Simulation summary

Formula & Space group & Method & Remark & Bulk/shear modulus ratio & Speed of longitudinal sound waves [km s⁻¹] & Transverse sound velocity [km s⁻¹] & Mean sound speed [km s⁻¹] & θ$_D$ [K] & Minimum lattice thermal conductivity κ$_{min}$ [W/(m K)] \\
\hline
Mo3 V5 & P4/mmm & r2SCAN & metallic, and in good metals electrons carry most of the heat & 6.86 & 5.74 & 2.01 & 2.28 & 282 & 0.93 \\
Ca2 Mo1 O6 Zr1 & P-1 & r2SCAN+U & - & 2.10 & 7.68 & 4.15 & 4.63 & 592 & 1.6 \\